First-principles data

DFT (LDA) run on wurtzite-type GaN with strontium substituted on 12.5% and germanium on 12.5% of the cation sites, 0 GPa, Ga36Sr6Ge6N48 quasirandom supercell, single configuration (remark: the same calculation in HSE06 missed its lab check) finished: calculated bandgap energy (counting any defect levels) = 0.73 eV
DFT (r2SCAN) run on SnS-type monolayer SnS, under -1% biaxial strain, relaxed from a polar initial structure (remark: not checked against measurements) finished: calculated bandgap energy = 1.84 eV
HSE06 on r2SCAN+rVV10 geometries run on Er-substituted wurtzite GaN (33.3% cation-site substitution), stress-free, single Ga32Er16N48 special quasirandom structure, lowest-barrier path found without constraints for polarization reversal in 48 formula units (remark: 4f levels left out) finished: calculated bandgap energy (at the transition state) = 2.69 eV
DFT (r2SCAN) run on sub-stoichiometric tetragonal ZrO2 (P42/nmc) with 3.12% uncompensated vacancies on O sites, constrained to polar-phase (111) (ε_biaxial = 0%), own most stable orientation, Zr32O62 per cell (remark: not checked against measurements) finished: calculated bandgap energy (counting any defect levels) = 1.33 eV